Computed values

Compound  Space group  Case  Functional  Remark  Result  experiment
FeCoPd4Si10  #12  -  PET-OMat-S (machine-learned potential)  -  K0 142 GPa  -
PtMn7  #187  on the lattice of PtNi7  DFT-PBEsol  -  spin polarization near EF 0.94 %  -
rock-salt GaTe  Fm-3m  -  DFT-r2SCAN  -  crystallographic density Dx 6.520 g/cm^3; average nearest-neighbor distance 2.929 Å; cell length a 5.858 Å; mean Te-site bond distance (CN = 6) 2.929 Å  GaTe (monoclinic, C2/m): density 5.44 g/cm³
Cd2Hg3Se2TeS2  #6  at 1.5 GPa  DFT-r2SCAN  -  mean atomic volume 28.3 A^3/atom  -
Sn5Ge10Pb  #156  -  SCAN  doubtful: it includes the strain energy of another functional's geometry  formation energy from the elements 0.11 eV atom⁻¹  -
NiMn2TiO6  #146  -  DFT-PBEsol  without LO-TO splitting  highest Γ-point phonon frequency 629 cm-1  -
GeSi3  #115  -  DFT-PBEsol  -  mean atomic volume 20.6 A^3/atom  -
Nb4Mn4Ru4Al3Ga  P-43m  -  MS-PBEl  doubtful: it includes the strain energy of another functional's geometry  formation energy from the elements -0.43 eV atom⁻¹  -